* ordered Hg0.75Zn0.25Te in R3m, #160: N12 calculated band gap 0.00 eV
* ordered Hg0.75Zn0.25Se0.5Te0.5 in R3m, #160, (11-20) face, 6.6 Å thin film: r2SCAN γ_surf 0.16 J/m²
* MoBiO4 in Pnc2, #30, (010) face, 5.4 Å thin film: PBEsol magnetic moment 0.00 μB/atom
* MnPt2Pd6 in C2/m, #12: PBEsol+DMFT (remark: not the ground state) largest screened d-shell local moment in the paramagnetic phase 4.064 μ_B, largest instantaneous d-shell moment m_inst 4.149 μ_B
* AgCrO3F in C2/m, #12, nanosheet, 1-layer: HSE06+D3 calculated band gap 3.31 eV
* CoPtNi3Cu2Al7 in Amm2, #38: r2SCAN density of electronic states g(E) within roughly 0.4 eV on either side of the Fermi level 0.288 states/eV per atom, spin polarization around the Fermi energy 1.22 %, highest spin magnetic moment among all atomic sites 0.851 μ_B
* orthorhombic perovskite zinc metagermanate, bismuth substitutional on germanium, 1/8 substitution: HSE06 (remark: doubtful) calculated largest eigenvalue gap in the neighborhood of the Fermi level 1.380 eV
* tungsten dioxide in Fm-3m, #225, (111) face, 14.1 Å thin film: HSE12s (remark: doubtful: it includes the strain energy of another functional's geometry) γ_surf 1.04 J/m²
* Ba2Sr3Ca4 in C2/m, #12, neutral strontium monovacancy (next to 3 Ba, 7 Ca and 2 Sr), pure-element reservoirs, 36-atom supercell: PET-OMAD-S (machine-learned potential) E_form 0.87 eV
* Ru8Ge in C2/m, #12: PBEsol (remark: doubtful: it relaxed to a cell whose proportions differ from the given one's by over 8%) average volume per atom 13.5 Å³ per atom
* TiGeO4 in Cm, neutral H interstitial, 36-atom cell: HSE06 calculated largest eigenvalue gap in the neighborhood of the Fermi level 3.754 eV, calculated E_gap (HOMO-LUMO) 0.452 eV, total magnetic moment per cell 1 μ_B, highest spin magnetic moment among all atomic sites 0.380 μ_B
* CaIn2Ir4Sn4, (001) slab, thickness: approx. 14 Å, indexing: ordered cell, substitution: Ge for outermost Sn: HSE06 vacuum work function 4.95 eV
* YScB4 in P6/mmm, Hf substituting for Y, 1 in 9: rev-vdW-DF2 (remark: doubtful: it includes the strain energy of another functional's geometry) substitution energy E_sub -0.99 eV
* MoFePtNi in I-4m2, (100) surface, 5.4 Å film: PBEsol (remark: doubtful) γ_surf 2.88 J/m²
* CsRbTe in P4/nmm, neutral Rb-on-Cs antisite, 24-atom cell, from the pure elements: vdW-DF3-opt2 E_form 0.09 eV
* NbRuPt2 in P4/mmm, #123: HSE06 B_0 299 GPa
* ordered Mg0.25Zn0.75Se0.75Te0.25 in Amm2, #38, neutral magnesium monovacancy, supercell of 32 atoms: r2SCAN calculated largest eigenvalue gap in the neighborhood of the Fermi level 1.942 eV, calculated E_gap (HOMO-LUMO) 0.000 eV
* bismuth phosphate in Cmcm, #63, (100) face, 3.5 Å thin film: r2SCAN+D3(BJ)-ATM electron affinity 3.89 eV
* Ni15AgB8 in Imm2, #44: r2SCAN lattice parameter a 7.078 Å, lattice parameter b 8.541 Å, unit-cell parameter c 7.003 Å
* LaPt2PdSi2 in C2/m, #12, gold substitutional on platinum, 1/8 substitution: PBEsol density of electronic states g(E) within roughly 0.4 eV on either side of the Fermi level 0.500 states/eV per atom
* MgLaSn in P4/nmm, #129, neutral interstitial carbon atom, supercell of 24 atoms: HSE12s density of electronic states g(E) within roughly 0.4 eV on either side of the Fermi level 0.508 states/eV per atom
* SrPtZn in P63/mmc: PBEsol (remark: doubtful) density of electronic states g(E) within roughly 0.4 eV on either side of the Fermi level 0.351 states/eV per atom
* TiNiSnS3, arsenic substitutional on tin in a sheet, 1/6 substitution: PBEsol (remark: doubtful) vacuum work function 4.65 eV
* B2NP in Pmc21, Te substituting for P, 1 in 16: GFN1-xTB (tight binding) (remark: doubtful) calculated largest eigenvalue gap in the neighborhood of the Fermi level 1.585 eV
* Mg4In3 in P6_3/m, #176, (0001) face, 10.6 Å thin film: r2SCAN (remark: doubtful) density of electronic states g(E) within roughly 0.2 eV on either side of the Fermi level 0.282 states/eV per atom
* Au8Al3 in R-3c, #167: vdW-DF-cx density of electronic states g(E) within roughly 0.4 eV on either side of the Fermi level 0.197 states/eV per atom
* GeSiN2O in Pmm2, #25, neutral silicon antisite on the germanium site, supercell of 40 atoms: DD-r2SCANH calculated largest eigenvalue gap in the neighborhood of the Fermi level 6.720 eV, calculated E_gap (HOMO-LUMO) 6.720 eV
* CrPd4Au4 in I4/mmm, #139, (100) face, 8.4 Å thin film: BEEF-vdW (remark: not the ground state) density of electronic states g(E) within roughly 0.2 eV on either side of the Fermi level 0.796 states/eV per atom, spin polarization around the Fermi energy 43.50 %, highest spin magnetic moment among all atomic sites 3.367 μ_B
* Rh4Pt5 in I4/mmm, #139: r2SCAN+rVV10 (remark: doubtful: it includes the strain energy of another functional's geometry) E_f -0.02 eV per atom
* CsNa2F3 in Immm, (010) surface, 9.1 Å film: SOGGA electron affinity 1.02 eV
* Au7AgIn6Sn2 in Pmm2, #25, neutral gold monovacancy (site 2 of 5), supercell of 32 atoms: r2SCAN density of electronic states g(E) within roughly 0.4 eV on either side of the Fermi level 0.324 states/eV per atom
* Ti2V2Ir in I4/mmm, #139: r2SCAN lattice parameter a 3.062 Å, unit-cell parameter c 15.47 Å, density 8.921 g cm⁻³, mean distance to the closest neighbouring atom 2.628 Å, minimum distance between any two atoms 2.539 Å